[r²SCAN with semicore states] amorphous In-Ga-Zn oxide (In:Ga:Zn = 2:1:1), O atom (bonded to 2 In, 1 Ga and 1 Zn at 1.85 to 2.31 Å), defect-free, quenched sample 4 (remark: such values missed their lab check; a learned potential made the glass; the sign means little, as η is near 1): ¹⁷O quadrupolar coupling constant C_Q = -2.16 MHz